Calculated properties

When K incorporated on the Zn sublattice in wurtzite ZnO (P6_3mc) (charge 0, spin 1/2, about Cs symmetry, nucleus: Zn with 4 O at 1.95 to 1.98 Å, 4.67 Å from the atom with the most spin, mean of 2 alike) is calculated with PBEsol on HSE06 geometries (remark: another electronic state than HSE06's; the isotropic part lacks core polarization), the ⁶⁷Zn Fermi contact parameter a is -3.12 MHz and the axial hyperfine parameter b(⁶⁷Zn) (where A∥ = a + 2b) is 0.50 MHz.